Computed values

r²SCAN predicts that orthorhombic cadmium orthostannate has a formation energy from the elements of -1.55 eV atom⁻¹.
r²SCAN predicts that BaLuZn2Ge2 in P-3m1, No. 164 has a volume per atom of 23.0 Å3/atom.
HSE06 gives LaPSe in P21/m, No. 11 a calculated bandgap energy of 0.91 eV.
r²SCAN predicts that LiNbO3-type zinc metatitanate in R3c, No. 161 has a modulus of rigidity (G) of 79 GPa and an elastic modulus of 208 GPa.
r²SCAN predicts that RbNi2Se3 in R-3m, No. 166 has a static dielectric constant ε0 of 14.8.
r²SCAN+rVV10 with independent particles and HSE06's gap, at long wavelengths predicts that Na2S (disodium sulfide) in P63/mmc, No. 194 has a static birefringence Δn (IPA) of 0.005 and a static refractive index in the independent-particle approximation of 1.95.
PBE gives BaHgGe2Se6 in C2, No. 5 a total magnetic moment per atom of 0.00 μB/atom.
r²SCAN with independent particles and HSE06's gap, at long wavelengths gives CsCaTaO4 in R-3, No. 148 (gap: HSE06, wavelength: 589, thickness: 500) a static refractive index in the independent-particle approximation of 1.70 and a static birefringence Δn (IPA) of 0.028.